Calculated properties

Task: estimate the MS0 result for a two-dimensional (2D) nanosheet of Ge₂Bi₂Se₅ (space group No. 164) (2 layers).
Answer: valence band maximum below the vacuum level 5.37 eV

Task: estimate the DFT (LDA) result for a (110)-oriented surface of ordered YGa₀.₂Al₀.₈ (space group No. 123) (7.5 Å film).
Answer: electron work function 3.89 eV

Q: What does DFT (r2SCAN) give for Sc_{Nb} (3-fold site) in Ba₅Nb₄O₁₅ (space group No. 164) (1 in 4)?
A: The net μ_spin per cell is 2 Bohr magnetons and the maximum atom-resolved spin moment is 0.632 Bohr magnetons.

Task: estimate the MACE-MPA-0 (machine-learned potential) result for CsKLi₂TiSe₄ (space group No. 3).
Answer: ΔHf -1.29 eV per atom

Task: estimate the DFT-PBEsol result for Cd₄HgS₄Se (space group No. 160).
Answer: calculated Eg^dir 0.361 eV

Q: What does DFT (LDA) give for Sr_{K} (site 2 of 2) in K₂LaYO₄ (space group No. 10) (1 in 8) (remark: doubtful: it includes the strain energy of another functional's geometry)?
A: The substitutional energy is -0.38 eV.

Q: What does PBEsol+DMFT give for a neutral C interstitial in TaTi3C4 (space group Cmmm) (32-atom cell)?
A: The max. long-lived d moment (PM state) is 0.068 Bohr magnetons and the largest instantaneous d-shell moment m_inst is 1.511 Bohr magnetons.

Task: estimate the MACE-MPA-0 (machine-learned potential) result for TiV₇O₁₆ (space group No. 1).
Answer: mean atomic volume 10.9 Å³ per atom